Simulation summary

With HSE, we obtain for the Sn defect of charge +1 migrating via a Si⁴⁺-S-Si⁴⁺ linkage, with S on the O site, in model B of amorphous SiO<sub>2</sub> strained by -3.9% (across linkage 9, Si-O-Si 129°) an energy difference for the hop (final minus initial) of -2.44 eV.
Calculations on the Si(0)-Si(III)-O hop of B at the interface between (110)-oriented silicon and SiO<sub>2</sub> (structural model E, entry 2, 2.30 Å Si-Si bond, 121° Si-O-Si angle, system charge +1) with r2SCAN (CP2K, relaxed, force limit: 0.02, mesh: 1) yield an energy difference for the hop (final minus initial) of 0.510 eV.